DFT results

Crystal & System & Theory & Remark & Result \\
\hline
tetragonal (P42/nmc) HfO2 with Sc on 6.25% of the cation sites and compensating vacancies on 1.56% of the O sites & clamped to the polar phase's (001) plane at -2% biaxial strain, in its own lowest orientation, one quasi-random Hf30Sc2O63 cell & DFT-LDA & not checked against measurements & calculated band gap (counting any defect levels) 4.1 eV \\
wurtzite GaN with Zn on 8.33% of the cation sites and Zr on 8.33% of the cation sites & (0001) film at 0% biaxial strain, one quasi-random Ga40Zn4Zr4N48 cell & DFT-LDA & the same calculation in HSE06 missed its lab check & calculated band gap (counting any defect levels) 1.8 eV \\
Ba-doped tetragonal (P42/nmc) Hf$_{0.5}$Zr$_{0.5}$O$_{2}$ with Ba on 3.12% of cation sites and compensating vacancies on 1.56% of O sites & clamped to the polar phase's (001) plane at -1% biaxial strain, in its own lowest orientation, one quasi-random Zr16Hf15BaO63 cell & r2SCAN meta-GGA & not checked against measurements; the tetragonal cell is distorted, and is tetragonal only on average & calculated band gap (counting any defect levels) 4.4 eV \\
polar orthorhombic (Pca21) Hf0.5Zr0.5O2 with Sc on 12.5% of the cation sites and compensating vacancies on 3.12% of the O sites & (001) film at 0% biaxial strain, one quasi-random Hf14Zr14Sc4O62 cell & r2SCAN meta-GGA & not checked against measurements & calculated band gap (counting any defect levels) 4.1 eV \\
wurtzite AlN with Ca on 25% of the cation sites and Ta on 12.5% of the cation sites & stress-free, one quasi-random Al30Ca12Ta6N48 cell & HSE06 hybrid DFT & this method missed its lab check & calculated band gap (counting any defect levels) 3.0 eV \\
P21/c ZrO$_{2}$ with 3.12% of the cations replaced by Sr, charge-balanced by O vacancies at 1.56% site concentration & clamped to the polar phase's (001) plane at +3% biaxial strain, in its own lowest orientation, one quasi-random Zr31SrO63 cell & HSE06 on r2SCAN+rVV10 geometries & not checked against measurements & calculated band gap (counting any defect levels) 5.2 eV \\
Nd-doped tetragonal (P42/nmc) ZrO$_{2}$ with Nd on 6.25% of cation sites and compensating vacancies on 1.56% of O sites & clamped to the polar phase's (111) plane at 0% biaxial strain, in its own lowest orientation, one quasi-random Zr30Nd2O63 cell & DFT-LDA & not checked against measurements; 4f levels left out & calculated band gap (counting any defect levels) 3.9 eV \\
HfO$_{2}$ (Pca2₁) doped with Sn at 18.8% of the cation sublattice & stress-free, one quasi-random Hf26Sn6O64 cell & HSE06 on r2SCAN+rVV10 geometries & not checked against measurements & calculated band gap (counting any defect levels) 5.1 eV \\
polar Pca2₁ phase of ZrO$_{2}$ with 6.25 cat.% Sc and compensating vacancies on 1.56% of O sites & (001) film at -1% biaxial strain, one quasi-random Zr30Sc2O63 cell, uniform polarization reversal with the polar and spacer layers swapping roles & HSE06 on r2SCAN+rVV10 geometries & - & calculated band gap (at the transition state) 5.3 eV \\
zinc blende GaN with Sc on 12.5% of the cation sites & stress-free, one quasi-random Ga42Sc6N48 cell & HSE06 on r2SCAN+rVV10 geometries & this method missed its lab check & calculated band gap (counting any defect levels) 3.4 eV \\
tetragonal (P42/nmc) Hf$_{0.5}$Zr$_{0.5}$O$_{2}$ co-doped with Al on 12.5% and Ge on 6.25% of the cation sites, with compensating vacancies on 3.12% of the O sites & stress-free, one quasi-random Hf13Zr13Al4Ge2O62 cell & HSE06 hybrid DFT & not checked against measurements; the tetragonal cell is distorted, and is tetragonal only on average & calculated band gap (counting any defect levels) 5.6 eV \\
polar Pca2₁ phase of Hf$_{0.5}$Zr$_{0.5}$O$_{2}$ with 6.25 cat.% Sc and compensating vacancies on 1.56% of O sites & (111) film at 0% biaxial strain, one quasi-random Hf15Zr15Sc2O63 cell, lowest unconstrained path found for polarization reversal in 32 formula units & HSE06 on r2SCAN+rVV10 geometries & - & calculated band gap (at the transition state) 5.5 eV \\
wurtzite GaN co-doped with Ca (4.17% of cation sites) and Si (4.17% of cation sites) & stress-free, one quasi-random Ga44Ca2Si2N48 cell, uniform polarization reversal through the layered hexagonal structure & HSE06 on r2SCAN+rVV10 geometries & - & calculated band gap (at the transition state) 2.7 eV \\
Cr-doped tetragonal (P42/nmc) Hf$_{0.5}$Zr$_{0.5}$O$_{2}$ with Cr on 6.25% of cation sites and compensating vacancies on 1.56% of O sites & stress-free, one quasi-random Hf15Zr15Cr2O63 cell & HSE06 hybrid DFT & not checked against measurements; the tetragonal cell is distorted, and is tetragonal only on average & calculated band gap (counting any defect levels) 4.1 eV \\
P21/c ZrO$_{2}$ with 6.25% of the cations replaced by Gd, charge-balanced by O vacancies at 1.56% site concentration & clamped to the polar phase's (001) plane at +1% biaxial strain, in its own lowest orientation, one quasi-random Zr30Gd2O63 cell & HSE06 on r2SCAN+rVV10 geometries & not checked against measurements; 4f levels left out & calculated band gap (counting any defect levels) 5.2 eV \\
rutile TiO2 & (001) film strained 50% of the way to the lattice of RhO2, space group P42/mnm & DD-PBE0 on r2SCAN+rVV10 geometries & not checked against measurements & calculated band gap 3.0 eV \\